We ran r2SCAN on a Zn atom (bonded to 4 O; 2.47 Å from the defect) at an O vacancy (charge 0; the missing O was bonded to 1 Ga and 3 Zn; nearest metals Ga at 1.4 Å, Zn at 2.0 Å, Zn at 2.4 Å, Zn at 2.5 Å and Ga at 3.4 Å) in amorphous Ga-Zn oxide (Ga:Zn = 1:2) (remark: such values missed their lab check; a learned potential made the glass; includes a lasting rearrangement of the glass) and found that its ⁶⁷Zn NMR quadrupolar coupling parameter C_Q is 28.2 MHz and its ηQ is 0.42. When a Zn atom (bonded to 4 O; to 5 O without the defect; 2.21 Å from the defect) at an O vacancy holding two H (charge 0; as two H on metals; the missing O was bonded to 1 Ga and 3 Zn; nearest metals Ga at 1.6 Å, Zn at 2.1 Å, Zn at 2.2 Å, Zn at 3.0 Å and Zn at 3.5 Å) in amorphous Ga-Zn oxide (Ga:Zn = 1:5) is calculated with r2SCAN (remark: such values missed their lab check; a learned potential made the glass; includes a lasting rearrangement of the glass), the ⁶⁷Zn NMR quadrupolar coupling parameter C_Q is -36.8 MHz and the ηQ is 0.36. When a Zn atom (bonded to 4 O at 2.01 to 2.08 Å) in amorphous ternary oxide containing indium and zinc in a mole ratio of 2 to 1 (quenched structure 5, no defects) is calculated with HSE06 on r²SCAN geometries (remark: such values missed their lab check; a learned potential made the glass), the ⁶⁷Zn NMR quadrupolar coupling parameter C_Q is 19.6 MHz. We ran r2SCAN on a Zn atom (bonded to 4 O at 1.92 to 1.99 Å) in amorphous ternary oxide containing indium and zinc in a mole ratio of 1 to 5 (quenched structure 3, no defects) (remark: such values missed their lab check; a learned potential made the glass) and found that its ⁶⁷Zn NMR quadrupolar coupling parameter C_Q is -9.5 MHz and its ηQ is 0.67.